DFT results

DFT-r2SCAN run on ordered Sn₀.₇₅Ge₀.₂₅O₂ [Pmmm], neutral oxygen vacancy (V_O) (site 4 of 4), 24-atom cell, from the pure elements finished: defect formation energy = 4.61 eV
DFT (LDA) run on In4Ga3As2Sb5 [P1], neutral In-on-As antisite (next to 4 Ga and 2 In), 28-atom cell, from the pure elements (remark: doubtful: it includes the strain energy of another functional's geometry) finished: defect formation energy = 0.10 eV
DFT-HSE06 run on In₂AlPAs₂ [P3̄m1], neutral antisite indium on the aluminum sublattice (In_Al), 24-atom cell, from the pure elements (remark: doubtful: it includes the strain energy of another functional's geometry) finished: defect formation energy = 0.45 eV
DFT-PBEsol run on Ni₃InSnSe₂ [R3̄m], neutral selenium self-interstitial (Seᵢ), 28-atom cell, from the pure elements finished: defect formation energy = 2.71 eV
BEEF-vdW run on johachidolite CaAlB₃O₇, neutral aluminum vacancy (V_Al), 48-atom cell, from the pure elements (remark: doubtful: it includes the strain energy of another functional's geometry) finished: defect formation energy = 11.51 eV
DFT-PBEsol run on MgSc₂In [Cmcm], neutral magnesium vacancy (V_Mg), 32-atom cell, from the pure elements finished: defect formation energy = 1.49 eV
DFT-PBEsol run on CrAg3S4 [I-42m], neutral Cr vacancy, 32-atom cell, from the pure elements finished: defect formation energy = 4.04 eV
DFT-PBEsol run on La₅Zn₂Sn [I4/mcm], neutral lanthanum self-interstitial (Laᵢ), 32-atom cell, from the pure elements finished: defect formation energy = 0.69 eV
LAK run on RbMgBiCl₆ [P312], neutral argon interstitial (Arᵢ), 27-atom cell, from the pure elements (remark: doubtful: it includes the strain energy of another functional's geometry) finished: defect formation energy = 0.28 eV
DFT-PBEsol run on Ti3VN4 [Cmmm], neutral V vacancy, 32-atom cell, from the pure elements finished: defect formation energy = 2.19 eV
PET-OMAD-S (machine-learned potential) run on PtCu₂Al [P4/mmm], neutral antisite platinum on the copper sublattice (Pt_Cu), 32-atom cell, from the pure elements finished: defect formation energy = -0.80 eV
DFT-HSE06 run on Ag₅Al₃ [Cm], neutral silver vacancy (V_Ag) (site 1 of 4), 32-atom cell, Ag-rich (remark: doubtful: it includes the strain energy of another functional's geometry) finished: defect formation energy = 0.61 eV
DFT-r2SCAN run on La₂IrAgZn [P1̄], neutral antisite zinc on the lanthanum sublattice (Zn_La) (3-fold site), 30-atom cell, from the pure elements finished: defect formation energy = 1.51 eV
DFT-HSE06 run on Cs₄Sb₂O₅ [Cm], neutral antimony vacancy (V_Sb) (site 2 of 2), 44-atom cell, from the pure elements (remark: doubtful: it includes the strain energy of another functional's geometry) finished: defect formation energy = 6.96 eV
DFT-PBEsol run on CdI₂, neutral cadmium vacancy (V_Cd) in a sheet, 36-atom cell, I-rich finished: defect formation energy = 1.24 eV
r2SCAN+rVV10 run on Na₂B₂Se₇ [P1̄], neutral selenium vacancy (V_Se) (site 2 of 4), 44-atom cell, from the pure elements (remark: doubtful: it includes the strain energy of another functional's geometry) finished: defect formation energy = 0.97 eV
SevenNet-l3i5+D3(BJ) (machine-learned potential) run on beta-cristobalite SiO2 [I-42d], neutral O vacancy, 24-atom cell, O-rich finished: defect formation energy = 5.23 eV
MACE-MPA-0 (machine-learned potential) run on Cd₄HgZn₃Se₈ [Cm], neutral selenium vacancy (V_Se) (site 5 of 8), 32-atom cell, from the pure elements finished: defect formation energy = 2.97 eV
rVV10 run on SbGaTe3 [P-1], neutral Sb-on-Te antisite (site 2 of 3), 30-atom cell, from the pure elements finished: defect formation energy = 0.72 eV
BEEF-vdW run on In₃GaP₂As₂ [Fmm2], neutral phosphorus vacancy (V_P), 32-atom cell, from the pure elements (remark: doubtful: it includes the strain energy of another functional's geometry) finished: defect formation energy = 2.03 eV
DFT-HSE06 run on rocksalt PbPo, neutral hydrogen interstitial (Hᵢ), 32-atom cell, Po-rich (remark: doubtful: it includes the strain energy of another functional's geometry) finished: defect formation energy = 1.87 eV
DFT-HSE06 run on Sc3P2Bi [P63/mmc], neutral Sc vacancy (3-fold site), 36-atom cell, from the pure elements (remark: doubtful: it includes the strain energy of another functional's geometry) finished: defect formation energy = 3.66 eV
DFT-HSE06 run on NaMnBi [P4/nmm], neutral hydrogen interstitial (Hᵢ), 24-atom cell, from the pure elements (remark: doubtful: it includes the strain energy of another functional's geometry) finished: defect formation energy = 1.25 eV
DFT-HSE06 run on Pt₄S₃Se₄Te [Cm], neutral antisite selenium on the sulfur sublattice (Se_S) (site 1 of 3), 24-atom cell, from the pure elements (remark: doubtful: it includes the strain energy of another functional's geometry) finished: defect formation energy = -0.19 eV